Simulation summary

* Pd3Pt2Co2Fe (I4mm, tetragonal), superlattice with 1/1 periodicity: MACE-MPA-0 (machine-learned potential) θD from the mean sound velocity 343.1 K
* CuPtBa2 (R3m, rhombohedral): DFT (r2SCAN) ΔHf -0.5 eV/atom
* PtNi2Co2Fe (Amm2, orthorhombic), superlattice with 1/1 periodicity: DFT (PBEsol) DOS within ~0.4 eV of EF 1.091 states/eV per atom, spin polarization around the Fermi energy -38.70 %, max. atomic spin moment ms 2.649 μB
* PtNbTa (Fmmm, orthorhombic): hybrid DFT (HSE06) atomic volume 18 Å^3/atom
* Co4Ir2MoNb (Pm, monoclinic), superlattice with 1/1 periodicity: DFT (PBEsol) calculated band gap 0.0 eV
* Ga2BeTe4 (I-4, tetragonal): BEEF-vdW ΔHf -0.3 eV/atom
* La4MgAgPb2 (P4/nmm), 2 + 2 superlattice: DFT (r2SCAN) DOS within ~0.4 eV of EF 0.818 states/eV per atom
* GaAlZn2Y (P4/nmm, tetragonal), superlattice with 1/1 periodicity: PET-MAD-S 1.6 (machine-learned potential) polycrystalline shear modulus in the Voigt-Reuss-Hill approximation 49.72 GPa, Young's modulus E in the Hill approximation 124.5 GPa, elastic tensor component C11 146.3 GPa, elastic tensor component C12 45.61 GPa, elastic tensor component C13 56.74 GPa, elastic tensor component C33 142.3 GPa
* CoZrGe (Pnma, orthorhombic): SevenNet-0 (machine-learned potential) atomic volume 16 Å^3/atom
* In2Au (P6_3/mmc, hexagonal): DFT (r2SCAN) ρ_calc 10.10 g/cm3, mean nearest-neighbour distance 2.837 angstrom, lattice constant a 3.569 angstrom, cell length c 12.72 angstrom, mean nearest-neighbour (NN) distance of gold for a coordination number of 6 2.837 angstrom; vs observed: In2Au (Fm-3m): density 10.3 g/cm³
* BaLa2Co (R3m): WC (remark: doubtful: it includes the strain energy of another functional's geometry) ΔHf 0.0 eV/atom
* NiO2, 2D sheet, bilayer, 180° twist, O on top of Ni: r²SCAN+D3(BJ) binding energy per unit area between the two layers 0.319 J/m²
* Sr4GeSi3 (Pmm2, orthorhombic): PET-MAD-S 1.6 (machine-learned potential) polycrystalline shear modulus in the Voigt-Reuss-Hill approximation 33.29 GPa, Young's modulus E in the Hill approximation 79.59 GPa, Γ-point frequency of the computational cell's topmost phonon branch 316.0 cm-1, Poisson's ratio (Voigt–Reuss–Hill average) 0.195, longitudinal sound velocity vl (polycrystalline) 4.836 km/s, S-wave velocity of the polycrystalline material 2.976 km/s
* KLuF4 (P4/mmm, tetragonal): HSE06+BSE (remark: doubtful) exciton binding energy (lowest direct state) 4.126 eV, energy of the lowest optically active exciton 5.155 eV
* AlGaTe2 (P4/mmm), 1 + 1 superlattice: MN15-L DOS within ~0.4 eV of EF 0.385 states/eV per atom
* BaSrPb2Br2 (R-3m), 2 + 2 superlattice: PBEsol+D3 (remark: doubtful: it includes the strain energy of another functional's geometry) ΔHf -1.5 eV/atom